Q: What does r²SCAN give for an O atom (neighbours Ga at 2.00 Å (which has 4 O), Zn at 2.08 Å (4 O), In at 2.09 Å (4 O), Zn at 2.14 Å (4 O); 3.72 Å from the defect) at interstitial H (charge -1; as H on metal; nearest metals Zn at 1.6 Å, Ga at 1.9 Å, Zn at 2.7 Å, Zn at 3.0 Å and Zn at 3.6 Å) in amorphous InGaZnO4 (remark: such values missed their lab check; a learned potential made the glass; usually not the lowest form at this charge)?
A: The ¹⁷O quadrupolar coupling constant C_Q is -2.81 MHz and the quadrupolar asymmetry is 0.69.